Simulation summary

According to r2SCAN, an O atom (bonded to 2 In and 1 Ga; 3.17 Å from the defect) at an O vacancy (charge 0; the missing O was bonded to 1 In, 2 Ga and 1 Zn; nearest metals Ga at 1.6 Å, In at 1.7 Å, Ga at 2.5 Å, Zn at 2.6 Å and In at 3.8 Å) in amorphous In-Ga-Zn oxide (In:Ga:Zn = 1:2:1) (remark: not checked against measurements; a learned potential made the glass; with the core hole its sign may differ) has an initial-state O 1s core-level shift (CLS) from the mean O binding energy in the defect-free film of -0.39 eV and a change in the atom's initial-state O 1s binding energy on introducing the defect of -0.06 eV.
According to r²SCAN on r²SCAN+rVV10 geometries, a free-standing (11-20) film of 10 cation layers cut from wurtzite (P63mc) GaN (in-plane lattice relaxed, with areas as cut, bare) (remark: not checked against measurements) has a surface energy γ (mean of both faces) of 2.0 J/m^2, an energy above the bulk wurtzite phase (P63mc) of 349.8 meV per cation and an absolute value of the vacuum-level discontinuity across the film of 0.00 eV.
According to ωB97X-D3(BJ), gaseous IrH(CH2CHCH2)(NH2)(CO)3 has a dipole moment of 1.80 D.
According to r²SCAN+rVV10, the reaction O-H* + MoCp2H2 → O-MoH(C5H5)2* + H2 (MoCp2H2 = bis(cyclopentadienyl)dihydridomolybdenum) on a-TiO2 with a surface OH coverage of 4.1 per nm² (A = 1.46 nm² per cell) (remark: not checked against measurements; one patch of a glass that a learned potential made) has a reaction energy with the products still adsorbed, referenced to the separated reactants of -0.48 eV, an energy of the separated products relative to the separated reactants of -0.42 eV and a ΔE_des (gaseous product) of 0.06 eV.
According to DD-PBE0 on HSE06 geometries, a tin–silicon defect pair (Sn_Si–Si_i) in diamond cubic Si in Fd-3m (charge +1, spin 1/2, about Cs symmetry, nucleus: Si with 6 Si at 2.43 to 2.77 Å and 1 Sn at 2.68 Å, part of the defect and with the most spin) (remark: this charge is never the stable one; the isotropic part lacks core polarization) has an isotropic part of the ²⁹Si hyperfine tensor of -57.8 MHz and an anisotropic part b of the silicon-29 hyperfine interaction (where A∥ = a + 2b) of -24.7 MHz.
According to r²SCAN+rVV10, ZB AlN containing 16.7% boron and 16.7% yttrium (cation basis) (unstressed, disorder represented by a single Al32B8Y8N48 quasirandom cell) (remark: not checked against measurements) has a relative energy (wurtzite phase = 0) of 62.2 meV per formula unit.
At the r²SCAN+rVV10//rev-vdW-DF2 level, BN(C(CH3)(NCH3))(CH3) adsorbed on Ir(111) (remark: the same calculation in rev-vdW-DF2 missed its lab check) shows a formation energy relative to BH3(g), NH3(g), CH4(g) and H2(g) of 0.59 eV.
According to DD-PBE0, a single N-for-O substitution in an amorphous InGaZnO4 model obtained by cooling at 3 K ps⁻¹ (O site, first coordination shell in the undefected structure: 2 Ga (1.84, 1.86 Å) + 1 In (2.20 Å)) (remark: a learned potential made the glass; not checked against measurements, and a related check on crystals missed; a single hole may be bound too weakly; one site in one model; includes a lasting rearrangement of the glass) has a donor level (+/0) below Ec of 1.71 eV and a donor level (+/0) above Ev of 1.97 eV.
At the rev-vdW-DF2 level, CH2CCH adsorbed on the (111) facet of NiSi2 with Si as the terminating layer (remark: this method missed its lab check) shows an energy of formation from CH4(g) and H2(g) of 3.66 eV.
According to rev-vdW-DF2//r²SCAN+rVV10, the reaction 1/2 Cl2(g) → Cl(surface) on Cl-adsorbed InP(110) (θ = 12.2 Cl/nm², initially adsorbate-free surface) (surface area of 1.47 nm² per cell) (remark: r2SCAN+rVV10 missed its lab check on metals; a rebuilt layer, which a real surface needn't reach) has an average reaction energy from zero to this coverage of -1.58 eV and a coverage-averaged reaction energy, 10.9 nm⁻² → this coverage of -1.57 eV.
At the r²SCAN-D4//PBE0-D3(BJ) level, the gas-phase reaction Se(NEt2)2 + H2O → Se(NEt2)(OH) + HNEt2 (remark: not checked against measurements) shows a reaction enthalpy at 298 K of 14.8 kJ/mol.
At the r2SCAN level, a single Sn impurity in carbon-doped silicon oxide (SiCOH) with 25% CH2 bridging (charge state 0, ground-state site in each structural model, averaged over models) (remark: the glass is a bond-switching model) shows a q_Bader(Sn) of 0.97 e and a total spin magnetic moment of 0 μB.
According to ωB97M-V//r²SCAN+rVV10, the reaction Sc* + 3 F* + 3 CH4(g) → Sc vacancy + Sc(CH3)3(g) + 3 HF(g) at a top Sc atom (originally bonded to 5 F) on ScF3(100) at its fivefold site (1.62 nm² cell) (remark: r2SCAN+rVV10 missed its lab check on which materials etch; the vacancy's form may be peculiar to r2SCAN+rVV10) has an overall energy of reaction per atom etched of 13.38 eV.
According to HSE06, oxygen interstitial in an amorphous ZrO2 capacitor stack with Pt(111) electrodes (1.1 angstrom from the electrode's outer atomic plane at interface no. 1, 9.9×10¹³ per square centimetre) (remark: one site in one model; run without spin) has a number of electrons transferred from the defect to the electrode (Bader) of -0.98 and a net atomic charge of O from Bader analysis of -1.02 e.
According to PBEsol, the band of the bend of OH bonded to Si (2 modes per cell) at the reacting site before the step O-HfCl3* + H2O → O-HfCl2(OH)* + HCl (earlier: HfCl4 binds at O-H and loses Cl as HCl) on α-cristobalite SiO2(101) with 4.9 single silanols per nm² (1.6 nm² cell) (remark: not checked against measurements; less sure, as it couples to atoms that were held; rough, from few k-points) has an IR intensity per cell summed over both in-plane directions of 370 km/mol.
According to r²SCAN-D4//ωB97X-D3(BJ), gaseous GaF2 (name: gallium difluoride) (remark: not checked against measurements) has a VIE of 10.59 eV, an AIE of 9.39 eV, a vertical electron affinity of 2.32 eV, an EA_ad of 2.76 eV and a VDE of the anion of 3.16 eV.
According to r2SCAN, gadolinium-doped HfO2, monoclinic P21/c polymorph, 6.25% cation-site substitution, 1.56% of O sites vacant as compensation (epitaxially strained to the (111) plane of the polar phase at -1% biaxial strain, in its own lowest-energy orientation, single Hf30Gd2O63 SQS) (remark: not checked against measurements; the monoclinic phase is strongly distorted) has a shortest edge length of the pseudo-cubic unit cell of 5.082 Å, an intermediate edge length of the pseudocubic cell of 5.178 Å and a longest edge of the pseudocubic cell of 5.374 Å.
At the HSE06 level, H interstitial in a TiN(001)/monoclinic HfO2(010)/TiN(001) stack containing 7.5 additional O per nm² (2.1 angstrom from the electrode's outer atomic plane at interface no. 1, 9.4×10¹³ per square centimetre) (remark: one site in one model) shows a number of electrons transferred from the defect to the electrode (Bader) of 0.45 and a net atomic charge of H from Bader analysis of 0.64 e.
According to RPBE, Si at the coincidence interface of Ru(0001) with β-Si3N4(0001) (one solute per 1.58 nm² of interface, lattice-matched at 25:3 surface cells with a 30° twist, mismatch strain of 2.6% and 2.6% taken up by Si3N4) (remark: not checked against measurements; an idealized interface, with no sites tried inside the Si3N4) has a minimum segregation energy over all sites, relative to a substitutional site in bulk Ru (negative if bound) of -1.04 eV.
At the scalar-relativistic r²SCAN level, an isolated neutral Be–Xe atom pair (lowest electronic state found, unrestricted calculation) shows a N↑ − N↓ at 1.5 Å separation of 0.00, a N↑ − N↓ at 1.6 Å separation of 2, a N↑ − N↓ at 1.8 Å separation of 0.00, a N↑ − N↓ at 2 Å separation of 0.00, a N↑ − N↓ at 2.2 Å separation of 0.00 and a N↑ − N↓ at 2.4 Å separation of 0.00.
At the r²SCAN-D4//ωB97X-D3(BJ) level, the gas-phase dissociative ionization e⁻ + SnMeI → SnI + CH3⁺ + 2 e⁻ (remark: not checked against measurements) shows a thermochemical onset at 0 K of 12.24 eV.
According to HSE06 (partly with r²SCAN force constants) + T-matrix and Boltzmann transport, a substitutional chlorine impurity at the carbon site in 3C-SiC in F-43m (q = +3, defect density 1×10²⁰ cm⁻³, without phonon-carrier scattering) (remark: the same calculation in r2SCAN missed its lab check on dopants that give free carriers; the defect's scattering is probably a little low; may not be converged in the phonon mesh; from a small supercell, whose images affect the defect strongly) has a phonon thermal conductivity degradation (T = 300 K) of 51 % and a 1/κ_defective − 1/κ_pristine at 300 K of 1.9 m K/kW.
At the r²SCAN-D4//ωB97X-D3(BJ) level, the gas-phase dissociative electron attachment e⁻ + SnH2Cl2 → SnHCl2⁻ + H (remark: not checked against measurements) shows a thermochemical onset at 0 K of -0.26 eV.
According to r²SCAN+rVV10, Y-substituted Pbca ZrO2 (antipolar orthorhombic), Y/(all cations) = 6.25%, compensating O vacancy site fraction = 1.56% (epitaxially strained to the (001) plane of the polar phase at -2% biaxial strain, in its own lowest-energy orientation, single Zr30Y2O63 SQS) (remark: not checked against measurements) has a film energy relative to the polar orthorhombic phase (Pca2_1) film of -39.2 meV per formula unit.
At the r²SCAN-D4//ωB97X-D3(BJ) level, the gas-phase dissociative electron attachment e⁻ + EtSH → CH3CHSH⁻ + H (parent molecule: ethanethiol) (remark: not checked against measurements) shows a thermochemical onset at 0 K of 3.34 eV.
At the HSE06-D3(BJ)//r²SCAN+rVV10 level, the reaction Co(TMEDA)* + 2 Cl* → Co vacancy + CoCl2(TMEDA)(g) (TMEDA = tetramethylethylenediamine) at a top Co atom (originally bonded to 5 Cl) on CoCl2(10-14) (surface area of 1.49 nm² per cell) (remark: not checked against measurements) shows a desorption energy of the volatile etch product of 2.27 eV.
According to r²SCAN + Landauer transport, the Σ41 (540)[001] symmetric tilt grain boundary in CsCl-type RuAl (remark: this method missed its lab check on pure metals' clean boundaries; a lower structure may exist; may depend on the cell's size) has an AR_↑ of 1.15 fΩ m² and a spin-down RA product of 1.10 fΩ m².
According to HSE06 (partly with r²SCAN force constants) + T-matrix and Boltzmann transport, a substitutional aluminum impurity at the gallium site in α-Ga2O3 (charge state 0, defect concentration 1×10²⁰ cm⁻³, orientational average) (remark: the same calculation in r2SCAN missed its lab check) has a κL at 200 K of 24.0 W m-1 K-1, a κL at 400 K of 10.4 W m-1 K-1 and a κL at 600 K of 6.82 W m-1 K-1.
At the r2SCAN level, grain-boundary diffusion of Ni vacancies along the Σ3 (111)[1-10] symmetric tilt boundary of CsCl-type NiAl (remark: not checked against measurements) shows a segregation energy relative to the same defect in bulk NiAl (negative = favourable) of -0.20 eV.
According to LAK on r²SCAN geometries, SnO2 (P42/mnm) with Mo on 3.12% of the Sn sites (8.6×10²⁰ cm⁻³) (periodic array of neutral dopants, at the undoped r2SCAN lattice, no spin-orbit coupling) (remark: not checked against measurements; one dopant per cell can't show mixed charge states) has a number of free carriers each dopant contributes to the host bands of 0.00.
According to DD-PBE0 on HSE06 geometries, a substitutional boron impurity at the silicon site in zircon-type HfSiO4 (charge +1, spin 1, about C2v symmetry) (remark: a lower, rearranged state exists) has a total spin population on the B atoms of -0.03 electrons, a total spin population on the Hf atoms of -0.03 electrons, a total spin population on the O atoms of 2.06 electrons and a total spin population on the Si atoms of 0.00 electrons.
According to r²SCAN+rVV10, AlN (wurtzite), Fe content 4.17% of cation sites (unstressed, disorder represented by a single Al46Fe2N48 quasirandom cell) has an average Z*_Born(Al) for directions perpendicular to c of 2.55 e, a mean Born dynamical charge of Al along [0001] or [001] (c axis) of 2.70 e, an average Z*_Born(Fe) for directions perpendicular to c of 2.12 e, a mean Born dynamical charge of Fe along [0001] or [001] (c axis) of 2.36 e, an average Z*_Born(N) for directions perpendicular to c of -2.53 e and a mean Born dynamical charge of N along [0001] or [001] (c axis) of -2.69 e.